Calculated properties

low quartz (SiO₂), vacant oxygen site, charge +1, spin 1/2, about C1 symmetry, nucleus: Si with 4 O at 1.58 to 1.82 Å, part of the defect, 4.45 Å from the atom with the most spin by PBEsol on HSE06 geometries (remark: this charge is never the stable one; the isotropic part lacks core polarization) → ²⁹Si Fermi contact term -0.21 MHz, anisotropic ²⁹Si hyperfine constant b (A∥ = a + 2b) -0.28 MHz
zinc-blende SiGe [F-43m], vacancy of Ge next to interstitial F, an ordered alloy, charge -2, spin 1/2, about Cs symmetry, nucleus: Si with 4 Ge at 2.40 to 2.42 Å, 6.27 Å from the atom with the most spin, mean of 2 alike by r2SCAN on HSE06 geometries (remark: the isotropic part lacks core polarization) → ²⁹Si Fermi contact term -16.3 MHz, anisotropic ²⁹Si hyperfine constant b (A∥ = a + 2b) -2.23 MHz
Si, substitutional magnesium atom, charge -1, spin 1/2, about C3v symmetry, nucleus: Si with 3 Si at 2.32 to 2.34 Å and 1 Mg at 2.51 Å, 4.17 Å from the atom with the most spin, mean of 3 alike by HSE06 hybrid DFT (remark: rough, as it's sensitive to the k-mesh; the isotropic part lacks core polarization) → ²⁹Si Fermi contact term -11.3 MHz, anisotropic ²⁹Si hyperfine constant b (A∥ = a + 2b) -3.98 MHz
β-Si₃N₄ [P6₃/m, #176], germanium-for-silicon substitution complexed with a vacant nitrogen site, charge -2, spin 1/2, on the N site with 3 Si at a mean 1.74 Å, about Cs symmetry, nucleus: Si with 3 N at 1.75 to 1.80 Å and 1 Ge at 2.43 Å, 2.43 Å from the atom with the most spin, mean of 2 alike by HSE06 hybrid DFT (remark: the isotropic part lacks core polarization) → ²⁹Si Fermi contact term -154 MHz, anisotropic ²⁹Si hyperfine constant b (A∥ = a + 2b) -10.3 MHz
4H-SiC, boron-for-silicon substitution, 4H polytype, charge 0, spin 1/2, on the hexagonal site of Si, about Cs symmetry, nucleus: Si with 4 C at 1.86 to 1.89 Å, 1.86 Å from the atom with the most spin, mean of 2 alike by HSE06 hybrid DFT (remark: the isotropic part lacks core polarization) → ²⁹Si Fermi contact term 27.4 MHz, anisotropic ²⁹Si hyperfine constant b (A∥ = a + 2b) 0.72 MHz
HfSiO₄ [I4₁/amd, #141], nitrogen-for-oxygen substitution complexed with a vacant oxygen site, charge 0, spin 1/2, about Cs symmetry, nucleus: Si with 4 O at 1.63 to 1.65 Å, 5.5 Å from the atom with the most spin by r2SCAN on HSE06 geometries (remark: this charge is never the stable one; the isotropic part lacks core polarization) → ²⁹Si Fermi contact term -12.6 MHz, anisotropic ²⁹Si hyperfine constant b (A∥ = a + 2b) -0.55 MHz
sinoite (Si₂N₂O), nitrogen-on-oxygen antisite defect complexed with a vacant oxygen site, charge +2, spin 1/2, about Cs symmetry, nucleus: Si with 1 O at 1.61 Å and 3 N at 1.70 to 1.75 Å, 4.18 Å from the atom with the most spin, mean of 2 alike by PBEsol on HSE06 geometries (remark: the isotropic part lacks core polarization) → ²⁹Si Fermi contact term -3.95 MHz, anisotropic ²⁹Si hyperfine constant b (A∥ = a + 2b) -0.67 MHz
AlN, silicon-for-nitrogen substitution, charge +1, spin 1, about Cs symmetry, nucleus: Si with 4 Al at 2.26 to 2.41 Å, part of the defect and with the most spin by HSE06 hybrid DFT (remark: the isotropic part lacks core polarization) → ²⁹Si Fermi contact term -15.1 MHz, anisotropic ²⁹Si hyperfine constant b (A∥ = a + 2b) 37.3 MHz